the Ni-Pt-Au compound NiPt4Au (P4/mmm, No. 123) was studied in r²SCAN, where its free-carrier plasma energy without interband screening equals 6.67 eV, its lowest bare plasma energy over all polarisations equals 5.86 eV, its negative of the ratio of the real to the imaginary part of the permittivity at 633 nm equals 0.88, its solar absorptance αs (opaque) equals 25 %, its T_lum (film thickness 10 nm) equals 23 % and its bandwidth of hyperbolic dispersion equals 0.00 eV. Within r²SCAN, La2RhSi3 (lanthanum rhodium silicide) (P6/mmm, No. 191) is found to have a free-carrier plasma energy without interband screening of 2.67 eV, a lowest bare plasma energy over all polarisations of 2.61 eV, a lowest plasmon energy of 13.85 eV, a solar absorptance αs (opaque) of 50 %, a T_lum (film thickness 10 nm) of 27 % and a bandwidth of hyperbolic dispersion of 0.00 eV. Hf6AlP2 (P-62m) was studied in r²SCAN, where its free-carrier plasma energy without interband screening equals 2.44 eV, its lowest bare plasma energy over all polarisations equals 1.82 eV, its lowest plasmon energy equals 18.63 eV, its negative of the ratio of the real to the imaginary part of the permittivity at 633 nm equals 0.10, its solar absorptance αs (opaque) equals 44 % and its T_lum (film thickness 10 nm) equals 19 %. Within r²SCAN, ScRu2 (P63/mmc) is found to have a free-carrier plasma energy without interband screening of 4.06 eV, a lowest bare plasma energy over all polarisations of 3.66 eV, a lowest plasmon energy of 9.98 eV, a negative of the ratio of the real to the imaginary part of the permittivity at 633 nm of 0.30, a solar absorptance αs (opaque) of 34 % and a T_lum (film thickness 10 nm) of 13 %. Mo2Ru5AlB2 (P4/mbm) was studied in r²SCAN, where its free-carrier plasma energy without interband screening equals 3.19 eV, its lowest bare plasma energy over all polarisations equals 1.51 eV, its solar absorptance αs (opaque) equals 41 %, its T_lum (film thickness 10 nm) equals 14 %, its bandwidth of hyperbolic dispersion equals 0.00 eV and its mean ε2 over 800–2500 nm (interband only, no Drude term) equals 33. the Ti-Cu-Ga compound TiCu5Ga2 (P4/mmm, No. 123) was studied in r²SCAN, where its free-carrier plasma energy without interband screening equals 4.43 eV, its lowest bare plasma energy over all polarisations equals 4.24 eV, its lowest plasmon energy equals 14.82 eV, its solar absorptance αs (opaque) equals 44 %, its T_lum (film thickness 10 nm) equals 24 % and its bandwidth of hyperbolic dispersion equals 0.00 eV. the Nb-V-Rh compound NbV5Rh2 (P-4m2, No. 115) was studied in r²SCAN, where its free-carrier plasma energy without interband screening equals 3.69 eV, its lowest plasmon energy equals 10.75 eV, its negative of the ratio of the real to the imaginary part of the permittivity at 633 nm equals 0.31, its solar absorptance αs (opaque) equals 32 %, its T_lum (film thickness 10 nm) equals 12 % and its bandwidth of hyperbolic dispersion equals 0.00 eV. Hf2TaN4 (hafnium tantalum nitride) (Fd-3m, No. 227) was studied in r²SCAN, where its free-carrier plasma energy without interband screening equals 3.61 eV, its lowest plasmon energy equals 15.25 eV, its solar absorptance αs (opaque) equals 61 %, its T_lum (film thickness 10 nm) equals 82 % and its mean ε2 over 800–2500 nm (interband only, no Drude term) equals 6.5.